Computed values

HISS run on low quartz (SiO₂), F-vacancy pair (F(O)–V(O)), net magnetization 0 μB (q = +3), 1 μB (q = +2), metastable geometry for q = +3 (remark: one charge is never the lowest (negative U); the pair isn't bound at some charges; an unsure charge correction; other motions may carry the capture; the carrier changes its orbital on the way; one vibration describes it poorly; such barriers missed their lab check, and real ones can be far lower) finished: electron capture barrier from Marcus theory (initial charge state +3) = 1.48 eV
r2SCAN meta-GGA run on diamond cubic Si (Fd-3m), substitutional Zn (Zn(Si)), net spin moment: 1 μB for charge -1, 0 μB for charge -2 (remark: this level is far from its measurements; from an extrapolated curve; such barriers missed their lab check, and real ones can be far lower) finished: electron capture barrier from Marcus theory (initial charge state -1) = 0.29 eV, nonradiative hole capture barrier in the Marcus approximation, charge state -2 before capture = 0.72 eV